{"compound": "orthorhombic GaRh6Sc5", "space_group": "Immm, No. 71", "system": "neutral Sc vacancy (V_Sc) (site 3 of 3), 24-site supercell, all Δμ = 0 relative to the elemental phases", "method": "TPSS", "remark": "doubtful: it includes the strain energy of another functional's geometry", "defect formation energy [eV]": 3.64}
{"compound": "tetragonal Ge3Mg4Sr", "space_group": "P4/mmm, No. 123", "system": "neutral Ge vacancy (V_Ge) (5-fold site), 32-site supercell, all Δμ = 0 relative to the elemental phases", "method": "OFR2", "remark": "doubtful: it includes the strain energy of another functional's geometry", "defect formation energy [eV]": 1.81}
{"compound": "tetragonal GeLaMn", "space_group": "P4/nmm, No. 129", "system": "neutral Mn vacancy (V_Mn), 24-site supercell, all Δμ = 0 relative to the elemental phases", "method": "r²SCAN", "remark": "doubtful: it relaxed to a cell whose proportions differ from the given one's by over 8%", "defect formation energy [eV]": 0.67}
{"compound": "tetragonal As2Ga7Sb5", "space_group": "I-4m2, No. 119", "system": "neutral Sb vacancy (V_Sb) (site 2 of 3), 28-site supercell, all Δμ = 0 relative to the elemental phases", "method": "PET-OMat-S (machine-learned potential)", "defect formation energy [eV]": 2.54}
{"compound": "trigonal Au5Cu3Sn8", "space_group": "P-3m1, No. 164", "system": "neutral Sn on the Au site (Sn_Au) (site 2 of 3), 48-site supercell, all Δμ = 0 relative to the elemental phases", "method": "r²SCAN", "remark": "doubtful", "defect formation energy [eV]": 1.29}
{"compound": "tetragonal GeNi2PY", "space_group": "I4mm, No. 107", "system": "neutral P self-interstitial (P_i), 25-site supercell, all Δμ = 0 relative to the elemental phases", "method": "HSE", "remark": "doubtful: it includes the strain energy of another functional's geometry", "defect formation energy [eV]": 3.24}
{"compound": "monoclinic CHf5N5Ti", "space_group": "Pm, No. 6", "system": "neutral C on the N site (C_N) (site 4 of 5), 24-site supercell, all Δμ = 0 relative to the elemental phases", "method": "optB88-vdW", "remark": "doubtful: it includes the strain energy of another functional's geometry", "defect formation energy [eV]": 1.55}
{"compound": "rhombohedral Al4Co2PtRu", "space_group": "R-3m, No. 166", "system": "neutral Al on the Pt site (Al_Pt), 32-site supercell, all Δμ = 0 relative to the elemental phases", "method": "GGA-PBEsol", "defect formation energy [eV]": 2.26}
{"compound": "orthorhombic ordered Hf0.5Ti0.5WO4", "space_group": "Cmm2, No. 35", "system": "neutral interstitial H (H_i), 24-site supercell, all Δμ = 0 relative to the elemental phases", "method": "GGA-PBEsol", "defect formation energy [eV]": 0.80}
{"compound": "tetragonal Co3FeSi4Y2", "space_group": "P-4m2, No. 115", "system": "neutral Co vacancy (V_Co) (site 3 of 3), 40-site supercell, all Δμ = 0 relative to the elemental phases", "method": "GGA-PBEsol", "defect formation energy [eV]": 1.95}
{"compound": "trigonal Cd2MgSe6Zn3", "space_group": "P3m1, No. 156", "system": "neutral Zn vacancy (V_Zn) (site 1 of 3), 36-site supercell, all Δμ = 0 relative to the elemental phases", "method": "GGA-PBEsol", "defect formation energy [eV]": 3.30}
{"compound": "trigonal Mo3S3Se2Te", "space_group": "P3m1, No. 156", "system": "neutral S vacancy (V_S) (site 2 of 3), 36-site supercell, all Δμ = 0 relative to the elemental phases", "method": "r2SCAN+D3(BJ)", "defect formation energy [eV]": 3.66}
{"compound": "monoclinic CaFeO5Sb", "space_group": "C2/c, No. 15", "system": "neutral Fe vacancy (V_Fe), 32-site supercell, all Δμ = 0 relative to the elemental phases", "method": "HSE", "remark": "doubtful: it includes the strain energy of another functional's geometry", "defect formation energy [eV]": 9.93}
{"compound": "tetragonal Pd14SnTi", "space_group": "P4/mmm, No. 123", "system": "neutral Pd vacancy (V_Pd) (site 2 of 5), 32-site supercell, all Δμ = 0 relative to the elemental phases", "method": "r²SCAN", "defect formation energy [eV]": 1.22}
{"compound": "hexagonal N5TaW4", "space_group": "P-6m2, No. 187", "system": "neutral Ta vacancy (V_Ta), 40-site supercell, all Δμ = 0 relative to the elemental phases", "method": "r2SCAN+SOC", "remark": "doubtful: it includes the strain energy of another functional's geometry", "defect formation energy [eV]": 0.30}
{"compound": "rhombohedral AuCo3Sb12", "space_group": "R-3, No. 148", "system": "neutral Co on the Sb site (Co_Sb) (next to 1 Au, 1 Co and 2 Sb), 32-site supercell, all Δμ = 0 relative to the elemental phases", "method": "r2SCAN+rVV10", "remark": "doubtful: it includes the strain energy of another functional's geometry", "defect formation energy [eV]": 1.66}
{"compound": "tetragonal AsGe3La2Pd4", "space_group": "P4mm, No. 99", "system": "neutral La vacancy (V_La) (next to 8 Ge and 8 Pd), 30-site supercell, all Δμ = 0 relative to the elemental phases", "method": "PET-OMAD-S (machine-learned potential)", "defect formation energy [eV]": 4.15}
{"compound": "monoclinic Pb6S2SeTe3", "space_group": "C2, No. 5", "system": "neutral Se on the S site (Se_S) (site 1 of 2), 36-site supercell, all Δμ = 0 relative to the elemental phases", "method": "GGA-PBEsol", "defect formation energy [eV]": -0.03}
{"compound": "tetragonal Cu2LuO2ScSe2", "space_group": "P4mm, No. 99", "system": "neutral Lu vacancy (V_Lu), 32-site supercell, all Δμ = 0 relative to the elemental phases", "method": "optB86b-vdW", "remark": "doubtful: it includes the strain energy of another functional's geometry", "defect formation energy [eV]": 7.44}
{"compound": "GdPdIn", "space_group": "P31m", "system": "neutral Pd vacancy (9-fold site), 27-atom cell, from the pure elements", "method": "SevenNet-l3i5 (machine-learned potential)", "defect formation energy [eV]": 1.78}
{"compound": "monoclinic Al6TiW", "space_group": "C2/m, No. 12", "system": "neutral Ti on the Al site (Ti_Al) (next to 8 Al, 1 Ti and 3 W), 24-site supercell, all Δμ = 0 relative to the elemental phases", "method": "GGA-PBEsol", "defect formation energy [eV]": 0.80}
{"compound": "tetragonal Mo3Ta2", "space_group": "I4/mmm, No. 139", "system": "neutral Mo vacancy (V_Mo) (14-fold site), 25-atom simulation cell, Mo-rich chemical potentials", "method": "GGA-PBEsol", "defect formation energy [eV]": 4.09}
{"compound": "tetragonal InIrRhZr", "space_group": "I-4m2, No. 119", "system": "neutral Rh on the Zr site (Rh_Zr), 32-site supercell, all Δμ = 0 relative to the elemental phases", "method": "HSE", "remark": "doubtful: it includes the strain energy of another functional's geometry", "defect formation energy [eV]": 2.89}
{"compound": "monoclinic Al4AsNP2", "space_group": "Cm, No. 8", "system": "neutral N on the As site (N_As), 32-site supercell, all Δμ = 0 relative to the elemental phases", "method": "GGA-PBEsol", "defect formation energy [eV]": -0.37}
{"compound": "trigonal Ac2ClNO", "space_group": "P3m1, No. 156", "system": "neutral N vacancy (V_N), 30-site supercell, all Δμ = 0 relative to the elemental phases", "method": "HSE", "remark": "doubtful: it includes the strain energy of another functional's geometry", "defect formation energy [eV]": 3.57}
{"compound": "orthorhombic CdTe3Zn2", "space_group": "Cmc21, No. 36", "system": "neutral Cd on the Zn site (Cd_Zn), 36-site supercell, all Δμ = 0 relative to the elemental phases", "method": "GGA-PBEsol", "defect formation energy [eV]": 0.12}
{"compound": "rhombohedral AlCaCu2", "space_group": "R-3m, No. 166", "system": "neutral interstitial H (H_i), 32-site supercell, all Δμ = 0 relative to the elemental phases", "method": "r2SCAN+D3(BJ)-ATM", "remark": "doubtful: it includes the strain energy of another functional's geometry", "defect formation energy [eV]": -0.38}
{"compound": "RuPt", "space_group": "P4/mmm", "system": "neutral Pt vacancy, 32-atom cell, Pt-rich", "method": "GGA-PBEsol", "defect formation energy [eV]": 2.29}
{"compound": "Sn2Se3", "space_group": "R-3m", "system": "neutral Sn vacancy, 35-atom cell, Sn-rich", "method": "r2SCAN+D3(BJ)", "defect formation energy [eV]": 1.09}
{"compound": "tetragonal Sr3YZn4", "space_group": "P4/mmm, No. 123", "system": "neutral Zn vacancy (V_Zn) (8-fold site), 32-site supercell, all Δμ = 0 relative to the elemental phases", "method": "HSE", "remark": "doubtful: it includes the strain energy of another functional's geometry", "defect formation energy [eV]": 0.49}
{"compound": "Se2Ta", "system": "neutral Se on the Ta site (Se_Ta) in a sheet, 36-atom simulation cell, Se-rich chemical potentials", "method": "PET-MAD-S 1.6 (machine-learned potential)", "defect formation energy [eV]": 0.89}
{"compound": "monoclinic As4Ga3In3Sb2", "space_group": "Pm, No. 6", "system": "neutral Ga on the Sb site (Ga_Sb) (next to 1 Ga and 3 In), 24-site supercell, all Δμ = 0 relative to the elemental phases", "method": "MS-PBEl", "remark": "doubtful: it includes the strain energy of another functional's geometry", "defect formation energy [eV]": 0.81}